Computed values

crystal	space group	functional	result
trigonal Al2Mn3PdZr2	P3m1, no. 156	HSEsol	atomic volume 17.4 Å³/atom
orthorhombic AsHf2KO6	Amm2, no. 38	r2SCAN+rVV10	CBM effective mass 1.24 m_e
hexagonal BaFe2Si	P63/mmc, no. 194	MACE-MPA-0 (machine-learned potential)	B0 73 GPa
orthorhombic Ce2Mn4Sn4Y	Immm, no. 71	PBEsol	theoretical density 7.697 g/cc; average distance from each atom to its closest neighbor 2.766 Å; unit-cell parameter a 4.498 Å; b-axis lattice constant 7.077 Å; length of lattice vector c 14.41 Å; ⟨d⟩ from the Ce site to its 17 NNs 3.394 Å